According to r2SCAN, an O atom (bonded to 1 In, 1 Ga and 1 Zn; 3.01 Å from the defect) at interstitial H (charge -1; as a hydroxyl; nearest metals Ga at 2.3 Å, Ga at 2.5 Å, Ga at 2.6 Å, Zn at 2.6 Å and In at 2.6 Å) in In-Ga-Zn oxide (amorphous, 2:1:2 metal atomic ratio) (remark: such values missed their lab check; a learned potential made the glass; metals trap two of the electrons, and in HSE06 such forms are almost never as stable as charge +1; includes a lasting rearrangement of the glass) has a quadrupole coupling C_Q of ¹⁷O of 4.02 MHz and a field-gradient asymmetry η of 0.84.
According to r2SCAN, an O atom (bonded to 1 Ga and 2 Zn; 3.42 Å from the defect) at an O vacancy with one H 2.8 Å away (charge -1; as H on metal; the missing O was bonded to 1 Ga and 2 Zn; the metals nearest to the vacant site are Zn at 1.5 Å, Ga at 1.6 Å, Zn at 1.9 Å, Zn at 3.2 Å and Zn at 3.5 Å) in amorphous Ga-Zn oxide (Ga:Zn = 1:5) (remark: such values missed their lab check; a learned potential made the glass; metals trap two of the electrons, and in HSE06 such forms are almost never as stable as charge +1) has a quadrupole coupling C_Q of ¹⁷O of 4.12 MHz and a field-gradient asymmetry η of 0.21.
According to r2SCAN, an O atom (bonded to 1 Ga and 2 Zn; 2.67 Å from the defect) at an O vacancy holding one H (charge +1; as H on metal; the missing O was bonded to 2 In and 1 Ga; nearest metals Ga at 1.9 Å, In at 1.9 Å, In at 2.5 Å, Ga at 2.9 Å and Zn at 3.0 Å) in In-Ga-Zn oxide (amorphous, 2:3:1 metal atomic ratio) (remark: such values missed their lab check; a learned potential made the glass) has a quadrupole coupling C_Q of ¹⁷O of 5.76 MHz and a field-gradient asymmetry η of 0.64.
According to LAK on r2SCAN geometries, an O atom (bonded to 1 In, 2 Ga and 1 Zn; 3.82 Å from the defect) at interstitial H (charge -1; as a hydroxyl; nearest metals Ga at 2.3 Å, Ga at 2.3 Å, Zn at 2.8 Å, Zn at 3.0 Å and In at 3.0 Å) in In-Ga-Zn oxide (amorphous, 1:2:1 metal atomic ratio) (remark: such values missed their lab check; a learned potential made the glass; metals trap two of the electrons, and in HSE06 such forms are almost never as stable as charge +1; includes a lasting rearrangement of the glass) has a quadrupole coupling C_Q of ¹⁷O of -3.46 MHz.
According to r2SCAN, an O atom (neighbours Zn at 1.93 Å (which has 4 O), Zn at 1.97 Å (4 O), Zn at 2.03 Å (4 O), In at 2.14 Å (5 O); 2.63 Å from the defect) at interstitial H (charge -1; as H on metal; nearest metals In at 1.8 Å, Zn at 1.8 Å, Zn at 2.8 Å, Zn at 2.9 Å and Zn at 3.0 Å) in a-InZnO (In:Zn = 1:5) (remark: such values missed their lab check; a learned potential made the glass; usually not the lowest form at this charge; the sign means little, as η is near 1) has a quadrupole coupling C_Q of ¹⁷O of -1.43 MHz and a field-gradient asymmetry η of 0.96.
According to LAK on r2SCAN geometries, an O atom (bonded to 1 In and 2 Ga; 3.05 Å from the defect) at an O vacancy (charge 0; the missing O was bonded to 1 In and 2 Ga; nearest metals In at 1.6 Å, Ga at 1.7 Å, Ga at 2.4 Å, Ga at 3.2 Å and Ga at 3.7 Å) in a-InGaO (In:Ga = 1:2) (remark: such values missed their lab check; a learned potential made the glass) has a quadrupole coupling C_Q of ¹⁷O of 5.52 MHz.
According to LAK on r2SCAN geometries, an O atom (bonded to 1 Ga and 2 Zn; 3.59 Å from the defect) at an O vacancy holding two H (charge +2; as one H on metal and a hydroxyl; the missing O was bonded to 3 In and 1 Zn; nearest metals In at 2.2 Å, In at 2.4 Å, Zn at 2.5 Å, In at 3.1 Å and In at 3.2 Å) in In-Ga-Zn oxide (amorphous, 1:3:6 metal atomic ratio) (remark: such values missed their lab check; a learned potential made the glass) has a quadrupole coupling C_Q of ¹⁷O of 5.37 MHz.
According to LAK on r2SCAN geometries, an O atom (bonded to 1 In and 2 Ga; 3.66 Å from the defect) at interstitial H (charge +1; as a hydroxyl; nearest metals Zn at 2.4 Å, Zn at 2.4 Å, In at 2.6 Å, Ga at 2.7 Å and In at 2.9 Å) in In-Ga-Zn oxide (amorphous, 5:1:6 metal atomic ratio) (remark: such values missed their lab check; a learned potential made the glass) has a quadrupole coupling C_Q of ¹⁷O of 5.11 MHz.
At the HSE06 on r2SCAN geometries level, an O atom (bonded to 1 In and 3 Zn; 3.58 Å from the defect) at an O vacancy with one H 3.4 Å away (charge -1; as H on metal; the missing O was bonded to 3 In and 1 Zn; the metals nearest to the vacant site are In at 1.7 Å, Zn at 2.0 Å, Zn at 2.2 Å, Zn at 2.7 Å and Zn at 3.0 Å) in a-InZnO (In:Zn = 1:3) (remark: such values missed their lab check; a learned potential made the glass; it may ionize in a larger cell; metals trap two of the electrons, and in HSE06 such forms are almost never as stable as charge +1; the sign means little, as η is near 1) shows a quadrupole coupling C_Q of ¹⁷O of 4.42 MHz.
At the LAK on r2SCAN geometries level, an O atom (bonded to 1 In, 1 Ga and 2 Zn; 2.89 Å from the defect) at an O vacancy holding two H (charge +2; as one H on metal and a hydroxyl; the missing O was bonded to 2 Ga and 2 Zn; nearest metals Zn at 1.5 Å, Ga at 1.9 Å, Zn at 2.2 Å, Ga at 2.3 Å and Ga at 3.3 Å) in In-Ga-Zn oxide (amorphous, 1:3:2 metal atomic ratio) (remark: such values missed their lab check; a learned potential made the glass) shows a quadrupole coupling C_Q of ¹⁷O of -2.96 MHz.
At the r2SCAN level, an O atom (bonded to 4 In at 2.18 to 2.29 Å) in amorphous In-Zn oxide (In:Zn = 5:1) (defect-free, quenched sample 5) (remark: such values missed their lab check; a learned potential made the glass; the sign means little, as η is near 1) shows a quadrupole coupling C_Q of ¹⁷O of 2.09 MHz and a field-gradient asymmetry η of 1.
At the HSE06 on r2SCAN geometries level, an O atom (bonded to 3 Ga; 3.16 Å from the defect) at an O vacancy holding one H (charge -1; as H on metal; the missing O was bonded to 2 Ga and 2 Zn; nearest metals Zn at 1.6 Å, Ga at 1.8 Å, Ga at 2.1 Å, Zn at 2.2 Å and Ga at 3.2 Å) in a-GaZnO (Ga:Zn = 5:1) (remark: such values missed their lab check; a learned potential made the glass; metals trap two of the electrons) shows a quadrupole coupling C_Q of ¹⁷O of 5.17 MHz.